With r2SCAN molecular dynamics, we obtain for the recoil ejection of HfCl from the surface of a-HfO2 with OH at 6.7 per nm², then chlorine-substituted (Cl for OH, 3.3 per nm²) (kick away from the surface along its normal, on HfCl as a whole incl. bridging ligands, 5 Hf-O, 1 Hf-Cl and 1 Cl-Hf anchoring bonds, Hf 3.39 Å below the topmost atom, 1.19 nm² cell, 0 K) (remark: not checked against measurements; a learned potential made the glass) an outward E_kin of HfCl2(OH)2 after escape (estimate for 14.97 eV recoil) of 0.89 eV, an outward E_kin of HfCl2(OH)2 after escape (estimate for 15.79 eV recoil) of 1.09 eV, an outward E_kin of HfCl2(OH)2 after escape (estimate for 21.43 eV recoil) of 4.91 eV and an outward E_kin of HfCl2(OH)2 after escape (estimate for 29.68 eV recoil) of 9.19 eV.